Simulation summary

DFT (r2SCAN) run on SrLaAl3O7 (space group Cmm2) finished: K_0 = 119 GPa
HSE06+D3 run on Te2Se (space group #160) finished: calculated band gap E_g = 0.69 eV
DFT (r2SCAN) run on CoAlSi (space group #41) finished: V/N = 13.1 Å^3/atom
r2SCAN+rVV10 run on NaAlTe2 (space group I-42d) finished: heat of formation = -0.81 eV per atom
DFT (r2SCAN) run on CdPb (space group #109) finished: hyperbolic window width ΔE = 0.00 eV, C* (CIE L*C*h) = 3, CIE L* = 88, colour coordinate a* = 3, CIE 1976 colour parameter b* = 1, minimum plasma energy over polarizations = 6.05 eV
r2SCANh run on Bi2Ti2O7 (space group #9) finished: electronic contribution to the dielectric constant = 6.05, min ω_opt(Γ) = 36 cm⁻¹, highest zone-centre vibrational frequency including the LO shift = 803 cm⁻¹
DFT (r2SCAN) run on Cs3AlCH2Te2 (space group #61) finished: heat of formation = -0.77 eV per atom
DFT (r2SCAN) run on MnCu3 (space group #194) finished: largest atom-resolved magnetic moment = 3.93 μ_B, magnetization = 0.00 T, modulus of the electron spin polarization P(E_F) = 0.00 %, energy of the lowest non-ferromagnetic order relative to the ferromagnetic state = -6 meV per magnetic atom
r2SCAN+U run on AlSiCN (space group #156) finished: shear modulus of elasticity = 157 GPa, Young's modulus E = 380 GPa
DFT (r2SCAN) run on Au3Sn4 (space group #166) finished: heat of formation = -0.10 eV per atom
r2SCAN+rVV10 run on SrCuPF (space group #123) finished: V/N = 16.6 Å^3/atom
r2SCAN+U run on CaCuPt2O6 (space group Immm) finished: crystal density = 8.81 g/cc, decomposition energy (negative if stable) = 20 meV/atom
DFT (r2SCAN) run on LiAlSi3C4 (space group #186) finished: V/N = 10.1 Å^3/atom
hybrid DFT (HSE06) run on Li3MgV4Co5Ge5 (space group Imm2) finished: calculated band gap E_g = 0.97 eV
strained cells' levels (r2SCAN, without spin-orbit coupling) run on CdZnAs2P2 (space group #20), temperature: 600, bands: hse06, carriers: electrons, doping: 19 finished: conduction-band deformation potential = 4.1 eV
DFT (r2SCAN) run on Ca3Bi2O8(100) surface (space group #88) finished: surface energy per unit area = 0.88 J/m2
DFT (r2SCAN) run on LiBO2 (space group #57) finished: crystal density = 2.26 g/cc, decomposition energy (negative if stable) = 62 meV/atom, cohesive energy E_c = 5.86 eV per atom [experiment: LiBO2 (P21/c): density = 2.18 g/cm³]
hybrid DFT (HSE06) run on Sm2Hg2W3O12(SeO4) (space group P1) (remark: 4f levels left out) finished: calculated band gap E_g = 3.85 eV
r2SCAN+rVV10 run on Al2GeSe4 (space group #5) finished: heat of formation = -0.70 eV per atom
r2SCAN+rVV10 with the gap of HSE06, with independent particles run on kyawthuite (BiSbO4) finished: maximum principal long-wavelength index of refraction = 2.19, single-oscillator energy E_0 = 8.6 eV
DFT-LDA run on CaSn3 (space group #221) finished: shear modulus of elasticity = 29 GPa, Young's modulus E = 74 GPa
DFT (PBEsol) run on La4AuIn (space group #123) finished: K_0 = 47 GPa
DFT (PBEsol) run on Sc2Ga5O10 (space group R-3m) finished: crystal density = 5.17 g/cc, decomposition energy (negative if stable) = 87 meV/atom, density of states at the Fermi level = 0.07 per eV per atom
DFT (r2SCAN) run on Na3IrB (space group #129) finished: intermediate-to-maximum principal plasma frequency ratio = 1, planar-surface α_s = 32 %, visible light transmittance of a film 10 nm thick = 74 %, localized surface plasmon resonance quality factor −ε_1/ε_2 at 633 nm = 1.38, spectral reflectance at 633 nm = 63 %, difference in reflectivity between polarization directions at a wavelength of 633 nm = 13 points